Simulation summary

Task: estimate the DFT (r2SCAN) result for La2Pd9Sn4 (P-3m1).
Answer: electrons per atom (filled shells, Sn 5s) 1.4, band centre from the Fermi level (filled shells, Sn 5s) -7.96 eV, electrons per atom (filled shells, Sn 5p) 2.7 and band centre from the Fermi level (filled shells, Sn 5p) -3.32 eV

Q: What does DFT (r2SCAN) give for tetragonal Ta2Nb5V (No. 139)?
A: The sizes of spin moments (with spin-orbit coupling, V) is 1.56 μB.

Task: estimate the DFT (r2SCAN) result for orthorhombic BaRh2Sn3 (No. 63).
Answer: states at the Fermi level 0.38 per eV per atom

Q: What does hybrid DFT (HSE06) give for monoclinic KCrSnSe4 (No. 6)?
A: The theoretical band gap is 1.10 eV.

Task: estimate the DFT (r2SCAN) result for orthorhombic ordered Sr1.5Ca1.5Zn2 (No. 38).
Answer: interband ε2 (0.5 eV) 86, interband ε2 (0.75 eV) 48, interband ε2 (1 eV) 33, interband ε2 (1.25 eV) 23, interband ε2 (1.5 eV) 12 and interband ε2 (2 eV) 6.4

Q: What does r2SCAN+rVV10 give for orthorhombic HfGeSe3 (No. 62)?
A: The nearest neighbours (Ge–Se) is 2.56 Å and the nearest neighbours (Hf–Se) is 2.64 Å.

Q: What does DFT (r2SCAN) give for Heusler Pd2TiAl?
A: The reflectance (450 nm) is 40 %, the reflectance (550 nm) is 46 %, the reflectance (633 nm) is 46 % and the reflectance (650 nm) is 47 %.

Task: estimate the DFT (r2SCAN) result for ScRuCuIn (Pmmm).
Answer: wavelength (dip in reflectance) 450 nm and reflectance (dip in reflectance) 45 %

Q: What does DFT (r2SCAN) give for orthorhombic Ca3Zn4Si4 (No. 71)?
A: The absorption of a small sphere in water (400 to 700 nm) is 8.7 μm²/μm³ and the absorption of a small sphere in water (700 to 1350 nm) is 3.2 μm²/μm³.

Q: What does r2SCAN+rVV10 give for Sr2AsH (P21/c)?
A: The field gradient Vzz (As) is -1.99 ×10²¹ V/m², the field gradient's asymmetry (As) is 0.58, the quadrupole coupling size (As) is 15.0 MHz, the highest NQR line (As) is 7.90 MHz, the field gradient Vzz (H) is -0.097 ×10²¹ V/m² and the field gradient's asymmetry (H) is 0.87.

Q: What does DFT (r2SCAN) give for hexagonal PaFeCoH6 (No. 187)?
A: The energy of formation is -0.20 eV per atom.

Q: What does r2SCAN+rVV10 give for monoclinic Na3Ba2NpS6 (No. 12)?
A: The net moment is 0.00 μB per atom.